DFT results

formula  case  method  Mg kinetic energy perpendicular to the surface at 50.97 fs [eV]  Mg kinetic energy perpendicular to the surface at 64.21 fs [eV]  Mg kinetic energy perpendicular to the surface at 77.35 fs [eV]  Mg kinetic energy perpendicular to the surface at 95.06 fs [eV]
initially bare MgO(100), with O replaced by 2 Cl at 2.8 per nm²  recoil ejection of Mg from the surface, Mg launched straight out along the surface normal, E_recoil = 11.14 eV, 1×Mg-O + 3×Mg-Cl bonds, 0.40 Å under the highest atom, A = 1.41 nm², T = 0 K, one run  r²SCAN molecular dynamics  2.38  1.64  1.21  0.99